Simulation summary

compound & space group & system & functional & remark & result & expt. \\
\hline
CaLa2Zn & #71 & (001) surface plane, 6.1 Å thick film & N12 & - & calculated energy gap 0.00 eV & - \\
fluorite ceria & - & (111) surface plane, 9.3 Å thick film & HSE06 & - & CBM depth below vacuum 3.64 eV & CeO2 (Fm-3m): electron affinity = 4 eV (from conduction band minimum versus vacuum) \\
N2SI2 & #14 & 2D sheet, 2-layer stack & HSE06+D3(BJ) & - & E_vac − E_VBM 6.19 eV & - \\
IrSn2 & #225 & Na dopant on an Ir site (Na_Ir), 1 of 8 replaced & SOGGA & - & density of states N(E) averaged over approximately E_F ± 0.4 eV 0.387 states/eV per atom & - \\
SrTa2Nb2O6 & P4/mmm & Mo substituting for Ta, 1 in 6 & r2SCAN & - & unit-cell parameter a 4.160 Å; c 8.063 Å; ⟨d⟩ from the doped site to its 5 NNs 2.109 Å; relative change in mean atomic volume -0.221 % & - \\
1T-titanium disulfide & - & I dopant on a S site (I_S), 1 of 18 replaced & vdW-DF2 & doubtful: it includes the strain energy of another functional's geometry & ΔE_sub 0.44 eV & - \\
MoGa5 & #15 & Sn dopant on a Ga site (Sn_Ga) (10-fold site), 1 of 30 replaced & HSE06 & - & density of states N(E) averaged over approximately E_F ± 0.4 eV 0.238 states/eV per atom & - \\
Sr2Ag3Zn & #69 & Hf dopant on a Sr site (Hf_Sr) (next to 8 Ag and 4 Zn), 1 of 12 replaced & HSE06 & - & density of states N(E) averaged over approximately E_F ± 0.4 eV 0.495 states/eV per atom & - \\